First-principles data

| formula | space group | system | theory | remark | result |
|---|---|---|---|---|---|
| H-covered Al0.25Ga0.75N(0001) | - | band of the Ga-H stretch of GaH bonded to three N (2 modes per cell) at the reacting site before the step H* + H* → H2(g) (at two neighbouring top atoms (Ga-H and Ga-H); with H on three top atoms in four), cell area 1.0 nm² | rev-vdW-DF2 | not checked against measurements | surface-normal component of the infrared intensity per cell 44 km/mol |
| coherent rutile TiO<sub>2</sub>/ZrO<sub>2</sub> multilayer with periodic (101) stacking | - | 1 and 3 cation planes in turn, stress-free, space group Pc, the ideal rutile cell's axes, single domain at 0 K and fixed strain | PBEsol | the same calculation in r2SCAN+rVV10 missed its lab check; the cell is polar, so this may be a frozen ferroelectric's response; undoped rutile TiO2 comes out much too soft | mean out-of-plane relative permittivity over a field sweep of ±1 MV cm⁻¹ 45.6; ΔP at 1 MV/cm normal to the layers, stiffer sense 3.93 μC cm⁻²; energy density stored by a 1 MV/cm field perpendicular to the layers, in the stiffer (less polarizable) sense 1.95 J/cm³; ΔP at 1 MV/cm normal to the layers, softer sense 3.97 μC cm⁻²; U at 1 MV/cm along the stacking direction, softer polarity 1.98 J/cm³ |
| CdS (cadmium(II) sulfide) | F-43m | tensile loading in the [100] direction, uniaxial stress state | r²SCAN | past the first instability in r2SCAN | transverse strain ε<sub>⊥</sub> orthogonal to [010] and the load under an applied tensile strain of 40% -11.5 %; transverse strain ε<sub>⊥</sub> orthogonal to [010] and the load under an applied tensile strain of 42.5% -11.8 %; transverse strain ε<sub>⊥</sub> orthogonal to [010] and the load under an applied tensile strain of 45% -12.1 %; transverse strain ε<sub>⊥</sub> orthogonal to [010] and the load under an applied tensile strain of 47.5% -12.4 %; transverse strain ε<sub>⊥</sub> orthogonal to [010] and the load under an applied tensile strain of 50% -12.9 %; transverse strain ε<sub>⊥</sub> orthogonal to [010] and the load under an applied tensile strain of 52.5% -13.6 % |
| (Ca, Zr)-codoped w-AlN with Ca on 8.33% and Zr on 8.33% of cation sites | - | (0001) film under -3% biaxial strain, one quasirandom Al<sub>40</sub>Ca<sub>4</sub>Zr<sub>4</sub>N<sub>48</sub> supercell, lowest of the unconstrained polarization-reversal paths found, 48 f.u. reversed | PBEsol | not checked against measurements | ferroelectric switching energy barrier 74.8 meV per formula unit |
| intergranular palladium diffusion along the Σ3(111)[1-10] symmetrical tilt boundary in fcc copper | - | - | r²SCAN | this method missed its lab check | Q along [1-10] (formation + migration) 2.01 eV; Q along [11-2] (formation + migration) 2.01 eV; activation energy in the easiest direction minus the bulk value -0.06 eV; Q<sub>gb</sub>,min − Q<sub>bulk</sub> + E<sub>seg</sub> -0.05 eV |
| amorphous Ga-Zn oxide (Ga:Zn = 2:1) | - | Zn atom (neighbours O at 1.88, 1.93 and 1.94 Å; nearest metal Ga at 2.84 Å; 2.52 Å from the defect) at an O vacancy (charge +1; the missing O was bonded to 2 Ga and 1 Zn; nearest metals Ga at 1.9 Å, Zn at 2.5 Å, Zn at 2.9 Å, Ga at 3.2 Å and Ga at 3.5 Å) | HSE06 on r2SCAN geometries | not checked against measurements; a learned potential made the glass; the isotropic part lacks core polarization; this form is never the stable one in HSE06 | isotropic ⁶⁷Zn hyperfine coupling constant 27.9 MHz; ⁶⁷Zn hyperfine tensor eigenvalue closest to zero 24.8 MHz; principal ⁶⁷Zn HFCC (middle in magnitude) 25.9 MHz; largest-magnitude principal value of the ⁶⁷Zn hyperfine tensor 32.9 MHz |
| anatase (titania) | - | Ti-site Zn (Zn<sub>Ti</sub>), total magnetic moment 1 μB for q = -1 and 0 μB for q = -2 | HISS + one-dimensional multiphonon theory with HSE06 coupling | one charge is never the lowest (negative U); the host also self-traps holes; near or past the s-wave limit, so it only shows fast capture; such values missed their lab check badly, and real capture can be far faster | hole capture cross-section σ<sub>p</sub> at 300 K via direct multiphonon emission, defect charge q = -2 before capture 9.8e-14 cm² |
| V_O in a-In-Ti-O (In:Ti = 5:1) | - | - | HSE06 | a learned potential made the glass; probably too shallow; leaves out levels buried in the valence band; some of its traps are shallow in r2SCAN, and may ionise in a larger cell | standard deviation over sites of the occupied Kohn-Sham defect level, charge 0 0.40 eV |
| (111)-oriented polar orthorhombic HfO<sub>2</sub> (space group Pca2_1) between short-circuited (0001)-oriented ruthenium electrodes | - | 6 cation planes thick, hcp Ru strained to fit the film, abrupt single-domain model, polarization counted from cubic fluorite, with 1/2 O added and 1/2 H added for each outermost cation at its top interface, polarized away from the top interface | LDA on r2SCAN+rVV10 geometries | the same calculation in HSE06 missed its lab check | electron SBH at the interface on the tail side of the polarization vector 2.12 eV; Φ<sub>n</sub> (P pointing toward the interface) 1.95 eV; p-type Schottky barrier with polarisation pointing away from the interface 2.14 eV; hole barrier height for polarization directed toward the interface 2.31 eV |
| OH-terminated α-cristobalite SiO<sub>2</sub>(101) with 4.9 single Si-OH groups per nm² | - | band of the antisymmetric C-H stretch of CH3 bonded to Si (6 modes per cell) at the reacting site before the step O-SiMe3* + WF6 → O-WF5* + SiMe3F (earlier: SiMe3(NMe2) binds at O-H and loses NMe2 as HNMe2), cell area 1.6 nm² | rev-vdW-DF2 | - | average length of the bonds undergoing the stretching vibration 1.103 Å |
| amorphous indium gallium oxide with an atomic In:Ga ratio of 2:1 | - | O atom (bonded to 3 In and 1 Ga at 1.94 to 2.36 Å), defect-free quenched configuration #4 | LAK on r2SCAN geometries | such values missed their lab check; a learned potential made the glass | nuclear quadrupole coupling constant C_Q of ¹⁷O 3.23 MHz |
| fluorinated m-HfO<sub>2</sub>(-111) at a coverage of 18.3 F atoms nm⁻² | - | C atom (bonded to 3 H and N; C-N 1.49 Å) of intact adsorbed Ta(NMe2)5, coverage = 0.76/nm2 | HSE06 ΔSCF on r2SCAN+rVV10 geometries | not checked against measurements; the surface is metastable, as it has a lower form; a bond of the surface opens | core-level C 1s binding-energy shift relative to C bonded to 3 H and N in gaseous Ta(NMe2)5 1.52 eV |